crystal & space group & system & functional & remark & result \\
\hline
Er$_{4}$Rh$_{7}$Ge$_{6}$ & Im$\bar{3}$m & neutral Rh vacancy defect, under rhodium-rich conditions, 12d position at fractional coordinates 0.25, 0, 0.5 & DFT (r2SCAN) & - & ΔE$_{f}$ without atomic relaxation 2.25 eV; change in the non-4f part of the net moment 0.0 μ_B \\
Al$_{4}$C$_{2}$SeS & I$\bar{4}$ & S vacancy defect & r2SCAN with HSE06 band edges & further charges may be stable & charge-state transition level (2+/+) referenced to the VBM 1.47 eV; charge-state transition level (2+/+) under the CBM 0.82 eV; charge-state transition level (+/0) referenced to the VBM 1.70 eV; donor ionization energy (+/0) 0.59 eV \\
CaNb$_{2}$O$_{4}$ & Pbcm & - & DFT (r2SCAN) & - & first-neighbor distance r(Nb–O) 2.11 angstrom; first-neighbor distance r(Ca–O) 2.27 angstrom \\
Cd$_{3}$TeS$_{2}$ & Fdd2 & F atom occupying a S lattice site, Wyckoff 8a (0, 0, 0.64), at the chemical potential limit that most favors the defect & r2SCAN+rVV10 with HSE06 band edges & - & formation energy in the +1 charge state with the Fermi level at the valence band maximum -0.25 eV; formation energy in the -1 charge state with the Fermi level at the valence band maximum 2.71 eV \\
NdPt2 & Fd-3m & (111) surface, ending in half a plane of Nd over Pt & DFT (r2SCAN) & - & work function Φ 3.68 eV \\
beta-Si$_{3}$N$_{4}$ & P6$_{3}$/m & Si vacancy defect complexed with an interstitial O atom & hybrid DFT (HSE06) & v_Si–O_i(+2) can rearrange into a lower defect; v_Si–O_i(0) can rearrange into a lower defect; v_Si–O_i can rearrange into a lower defect & charge-state transition level (2+/0) referenced to the VBM 0.92 eV; charge-state transition level (2+/0) under the CBM 4.86 eV \\
Cu$_{2}$Al$_{2}$Se$_{3}$S & C2 & Se vacancy defect, Wyckoff 2a (0, 0.73, 0), at the chemical potential limit that most favors the defect & r2SCAN with HSE06 band edges & - & formation energy in the +2 charge state with the Fermi level at the valence band maximum 1.28 eV; formation energy in the +1 charge state with the Fermi level at the valence band maximum 2.72 eV; formation energy in the 0 charge state with the Fermi level at the valence band maximum 2.44 eV; formation energy in the -1 charge state with the Fermi level at the valence band maximum 4.15 eV; formation energy in the -2 charge state with the Fermi level at the valence band maximum 6.21 eV; formation energy in the -3 charge state with the Fermi level at the valence band maximum 9.59 eV \\
K$_{2}$LiAlH$_{6}$ & R$\bar{3}$m & H vacancy defect, 18h position, fractional coordinates 0.14, 0.86, 0.46 & r2SCAN with HSE06 band edges & - & zero-phonon line for hole capture in charge state 0 2.48 eV; structural relaxation energy after a defect of charge 0 captures a hole 1.02 eV; average phonon energy for hole capture in charge state 0 106 meV; HR factor S, lower limit (h⁺ capture, charge state 0) 9.6; classical nonradiative hole-trapping barrier (defect charge 0 before capture) 0.52 eV; E$_{em}$ (radiative h⁺ capture, initial charge 0) 1.46 eV \\
MnP-type FeAs & Pnma & (101) slab, As-terminated, with Fe$_{2}$As beneath & DFT (r2SCAN) & - & surface energy γ 1.05 J/m2 \\
Hf$_{3}$Al$_{3}$C$_{5}$ & P6$_{3}$/mmc & dilute limit of Ag doping & DFT (r2SCAN) & it replaces Al; with a chemical potential of -0.42 eV for the replaced atom & ΔH$_{sol}$ (elemental solute reference) 2.73 eV \\
BeSiP$_{2}$ & I$\bar{4}$2d & Be self-interstitial, at the defect's most favorable μ limit & r2SCAN with HSE06 band edges & - & E$_{form}$ (E$_{F}$ at midgap) 2.24 eV \\
CuPt-ordered Ga$_{2}$AsP & R3m & Cr atom occupying a Ga lattice site, Wyckoff 3a (0, 0, 0), at the chemical potential limit that most favors the defect & r2SCAN with HSE06 band edges & - & formation energy in the +1 charge state with the Fermi level at the valence band maximum 1.29 eV; formation energy in the 0 charge state with the Fermi level at the valence band maximum 1.61 eV; formation energy in the -1 charge state with the Fermi level at the valence band maximum 2.60 eV; formation energy in the -2 charge state with the Fermi level at the valence band maximum 4.29 eV \\
KLaS2 & R-3m & Tb on La's site & r2SCAN+rVV10 with HSE06 band edges & 4f levels left out & charge-state transition level (+/0) referenced to the VBM 0.34 eV; donor ionization energy (+/0) 3.15 eV \\
Sc$_{2}$CrF$_{8}$ & C2/m & (221) slab, terminated by F (out of CrF$_{2}$), with 2 F, Sc (out of ScF) and ScF beneath, from the bulk band edges & r2SCAN+U & - & E$_{vac}$ − E$_{CBM}$ 3.47 eV \\
ScInF4 & C2/c, no. 15 & indium vacancy defect (Vac_In), under the most favorable growth conditions for the defect & r2SCAN with HSE06 band edges & - & formation energy in the +1 charge state with the Fermi level at the valence band maximum 0.27 eV; formation energy in the 0 charge state with the Fermi level at the valence band maximum 0.53 eV; formation energy in the -1 charge state with the Fermi level at the valence band maximum 1.68 eV \\
BaAg$_{2}$CuV$_{2}$O$_{8}$ & P$\bar{1}$ & (001) slab, terminated by half a layer of Cu, with O, O, Ag, O, V, O and Ba beneath & DFT (r2SCAN) & - & site-projected magnetic moment of the outermost Cu atoms 0.51 μ_B \\